First-principles data

r²SCAN-D4//ωB97X-D3(BJ) run on gas-phase dissociative electron attachment e⁻ + BHMeCl → BHCl + CH3⁻ (remark: not checked against measurements) finished: thermodynamic threshold energy at 0 K = 4.31 eV
GGA-PBEsol run on Σ29 (423)[11-2] symmetric tilt grain boundary in diamond-cubic Si (remark: from thin grains and few k-points, so it can be tenths of an eV off) finished: energy of the highest occupied state relative to the bulk valence-band top = -0.09 eV, lowest unoccupied level minus the bulk CBM = 0.26 eV